First-principles data

| formula | space group | system | method | remark | result |
|---|---|---|---|---|---|
| RuAsO4 | I41md, tetragonal | - | PBEsol+DMFT | - | largest lasting moment of a d shell in the paramagnet 0.870 μB; largest instantaneous moment of a d shell 1.438 μB |
| cobalt iron silicide (Co2FeSi) | P4/mmm, tetragonal | - | PBEsol+DMFT | - | largest lasting moment of a d shell in the paramagnet 2.363 μB; largest instantaneous moment of a d shell 2.612 μB |
| chromium manganese arsenide (CrMnAs) | P4/nmm, tetragonal | Zn-on-Mn substitution, 1/8 substitution | PBEsol+DMFT | - | largest lasting moment of a d shell in the paramagnet 2.791 μB; largest instantaneous moment of a d shell 3.155 μB |
| Mn2CoGa | F-43m | Ti substituting for Co, 25% Ti | PBEsol+DMFT | - | largest lasting moment of a d shell in the paramagnet 3.110 μB; largest instantaneous moment of a d shell 3.379 μB |
| lanthanum chromium phosphide (LaCr2P2) | I4/mmm, tetragonal | - | PBEsol+DMFT | - | largest lasting moment of a d shell in the paramagnet 0.973 μB; largest instantaneous moment of a d shell 2.183 μB; mass enhancement of the quasiparticles 2.056 |
| Mn8Co4Si3Ge | P-43m, cubic | - | PBEsol+DMFT | - | largest lasting moment of a d shell in the paramagnet 2.869 μB; largest instantaneous moment of a d shell 3.175 μB |
| magnesium molybdenum oxide (Mg2Mo3O8) | P63mc, hexagonal | - | PBEsol+DMFT | doubtful: a label or description may not fit the structure that was computed | largest lasting moment of a d shell in the paramagnet 0.056 μB; largest instantaneous moment of a d shell 1.578 μB |
| TiHg | - | (101) film, about 14 Å thick, with Ag for the outermost Hg | PBEsol+DMFT | - | largest lasting moment of a d shell in the paramagnet 0.835 μB; largest instantaneous moment of a d shell 1.880 μB; mass enhancement of the quasiparticles 1.648 |
| Ta-Co-Al compound TaCo2Al | Fm-3m, cubic | Mn-on-Al substitution, 1/8 substitution | PBEsol+DMFT | - | largest lasting moment of a d shell in the paramagnet 3.571 μB; largest instantaneous moment of a d shell 3.726 μB |
| Co-Pt compound CoPt3 | Pm-3m, cubic | (111) facet, film thickness 4.4 Å | PBEsol+DMFT | - | largest lasting moment of a d shell in the paramagnet 1.851 μB; largest instantaneous moment of a d shell 2.023 μB |
| Sc-Rh-Pt compound ScRh2Pt | P4/mmm, tetragonal | - | PBEsol+DMFT | - | largest lasting moment of a d shell in the paramagnet 0.091 μB; largest instantaneous moment of a d shell 1.232 μB |
| Ni-Pt compound NiPt | P2/m, monoclinic | - | PBEsol+DMFT | - | largest lasting moment of a d shell in the paramagnet 0.426 μB; largest instantaneous moment of a d shell 1.067 μB; mass enhancement of the quasiparticles 1.771 |
| iron cobalt germanide (Fe2CoGe) | P4/mmm, tetragonal | neutral Co-site vacancy, 32 atoms/cell | PBEsol+DMFT | - | largest lasting moment of a d shell in the paramagnet 1.737 μB; largest instantaneous moment of a d shell 2.284 μB |
| cesium cobalt sulfide (CsCo2S2) | I4/mmm, tetragonal | (101) facet, film thickness 3.6 Å | PBEsol+DMFT | - | largest lasting moment of a d shell in the paramagnet 1.498 μB; largest instantaneous moment of a d shell 1.780 μB |
| titanium manganese oxide (TiMnO4) | P2/c, monoclinic | - | PBEsol+DMFT | not the ground state | largest lasting moment of a d shell in the paramagnet 2.917 μB; largest instantaneous moment of a d shell 3.118 μB |
| CoPTe | Pmn21 | (100) surface, 7.2 Å film | PBEsol+DMFT | - | largest lasting moment of a d shell in the paramagnet 0.275 μB; largest instantaneous moment of a d shell 1.382 μB; mass enhancement of the quasiparticles 1.356 |